Calculated properties

At the DFT (PBEsol) level, MgZrPd$_{2}$ (P4/mmm) shows a volume of 17.0 Å³/atom.

According to DFT (r2SCAN), Zn5S3Se2 (Cm) has a mean distance from the Zn site to its 4 nearest neighbours of 2.381 Å.

At the hybrid DFT (HSE06) level, SrTaO3 (I4/mcm) shows a density of states within about 0.4 eV of the Fermi level of 0.197 states/eV per atom.

At the DFT (r2SCAN) level, Ti$_{3}$GeSi$_{5}$ (I4mm) shows a density of 4.554 g/cm³, a mean distance to the nearest neighbour of 2.638 Å, a lattice constant a of 3.217 Å, a lattice constant c of 25.14 Å and a mean distance from the Ti site to its 10 nearest neighbours of 2.703 Å.